{"compound": "triclinic La₂Mn₃Si₅", "space_group": "P1̄", "method": "r²SCAN", "avg. Bader vol. (La) [Å^3]": 20.8, "avg. Bader vol. (Mn) [Å^3]": 13.7, "avg. Bader vol. (Si) [Å^3]": 19.2}
{"compound": "tetragonal Y₃Fe₄B₄C₃", "space_group": "I4/mmm", "method": "r²SCAN", "avg. Bader vol. (Y) [Å^3]": 13.1, "avg. Bader vol. (Fe) [Å^3]": 12.5, "avg. Bader vol. (B) [Å^3]": 8.1, "avg. Bader vol. (C) [Å^3]": 15.6}